First-principles data

FMnRaSb (100) (No. 129), 6.7 Å thick film; DFT-PBEsol (remark: not the ground state); density of states within about 0.2 eV of the Fermi level: 0.496 states/eV per atom; spin polarisation near the Fermi level: 42.23 %; largest spin moment on one atom: 3.075 μB
S4SnTe (No. 12), ultrathin sheet, 2-layer; HSE06+D3; cleavage energy: 0.22 J/m²
Mo2VSe6 (Cm), neutral V interstitial, 27-atom cell, from the pure elements; DFT (LDA) (remark: doubtful: it includes the strain energy of another functional's geometry); defect formation energy: -0.32 eV
Ca2MgZn4Ge3 (P-4m2), neutral Mg-on-Ca antisite, 30-atom cell, from the pure elements; DFT-PBEsol; defect formation energy: 1.76 eV
ZrTiSi (I4/mmm), (001) surface, 7.3 Å film; DFT (LDA); density of states within about 0.2 eV of the Fermi level: 1.263 states/eV per atom
AtO6RhSr (11-20) (No. 149), 5.4 Å thick film; DFT-PBEsol; surface energy: 0.68 J/m²
Ca-Rh-Pd compound Ca2RhPd (No. 225), neutral H_i center, supercell size: 32 atoms; BLYP; density of states within about 0.4 eV of the Fermi level: 0.408 states/eV per atom
Hf-Fe-Rh-Al compound HfFeRhAl, slab cut parallel to the (110) plane, ~9 Å thick, outermost Al replaced by Ga; DFT-PBEsol; density of states within about 0.2 eV of the Fermi level: 0.681 states/eV per atom; spin polarisation near the Fermi level: -46.03 %; largest spin moment on one atom: 1.594 μB